Computed values

With HSE06, we obtain for the (100) surface plane of TaIrNiZn [No. 119] (7.8 Å film) a calculated band gap of 0.00 eV.